Compound	Space group	System	Functional	Remark	Result
Ti5Nb3	#123	-	r2SCAN	-	mass per unit volume 6.176 g/cc; mean nearest-neighbor separation 2.819 angstrom; lattice parameter a 3.441 angstrom; lattice constant c 11.77 angstrom; mean distance between the titanium site and the 8 closest atoms 2.852 angstrom
Pd2InGa	P4/mmm	-	r2SCAN	-	mass per unit volume 10.32 g/cc; mean nearest-neighbor separation 2.696 angstrom; lattice parameter a 3.095 angstrom; lattice constant c 6.677 angstrom; mean distance between the gallium site and the 8 closest atoms 2.634 angstrom
Mg4S3Te	#160	-	PBEsol	-	volume 24.9 Å3/atom
PbCd3Se3Te	Pmm2	-1.5% biaxial strain in the (010) plane	optPBE-vdW	-	volume 34.0 Å3/atom
Ag2HgSnS3Se	Cm	+1% uniaxial strain along [010]	AM05	-	volume 25.1 Å3/atom
Sr4As	#221	on the lattice of Ba4As	r2SCAN	doubtful	electron-phonon resistivity at 300 K 172.0 μΩ-cm
AlGa3N3As	#8	-	r2SCAN	-	mean separation ⟨d⟩ between gallium and its 2 closest neighbors 2.003 angstrom; mean separation ⟨d⟩ between aluminum and its 2 closest neighbors 1.942 angstrom
SnSi3	#8	-	GFN1-xTB (tight binding)	-	volume 24.1 Å3/atom